First-principles data

Formula	Case	Functional	Remark	Shortest adsorbate–surface F–Hf distance [angstrom]	Shortest adsorbate–surface Cl–O distance [angstrom]	Largest-magnitude change in Cl-F bond length on adsorption (signed) [angstrom]
amorphous HfO₂ with 6.7 F per nm², with adsorbed ClF₃	coverage 0.84 per nm², intact	r²SCAN+rVV10	partly dissociated, with a bond stretched by over 18%; one small patch, and a learned potential made the glass; the surface is metastable, as it has a lower form; at best metastable, as a reacted form is lower in r2SCAN+rVV10	2.14	2.05	0.334